Ba3MgSb2O9 (P63/mmc) by G0W0@r2SCAN (with r2SCAN's spin-orbit coupling added) -> calculated lowest direct energy gap at the G0W0 level including spin–orbit interaction 5.53 eV, calculated direct QP gap minus fundamental QP gap (G_0W_0, SOC included) 0.00 eV
Sc₃Se₂S (Immm, no. 71), (105)-oriented surface by r2SCAN meta-GGA -> WF 2.91 eV